Computed values

Q: What does r2SCAN ΔSCF give for an O atom (of a hydroxyl; neighbours Ga at 2.01 Å (which has 5 O), In at 2.18 Å (4 O); H at 0.986 Å; 0.99 Å from the defect) at interstitial H (charge -1; as a hydroxyl; nearest metals Zn at 2.3 Å, Ga at 2.3 Å, In at 2.6 Å, Ga at 2.7 Å and Ga at 3.2 Å) in am-InGaZnO$_{4}$ (remark: a learned potential made the glass; it may ionize in a larger cell; metals trap two of the electrons, and in HSE06 such forms are almost never as stable as charge +1; includes a lasting rearrangement of the glass; without the cell's charged background, about 0.2 eV higher per unit of positive charge)?
A: The core-level O 1s binding-energy shift (relative to its element's mean in the defect-free film) is 0.87 eV.